Calculated properties

## tetragonal Nb5As4 in I4/m, No. 87
r2SCAN results
enthalpy of formation: -0.71 eV/atom

## orthorhombic Rh3Ni2Cr3 in Immm, No. 71
r2SCAN results
enthalpy of formation: -0.07 eV/atom

## tetragonal Ru4PrB4 in I41/acd, No. 142
r2SCAN results
enthalpy of formation: -0.47 eV/atom

## Li4BiRhO6 in C2
r2SCAN results
enthalpy of formation: -1.64 eV/atom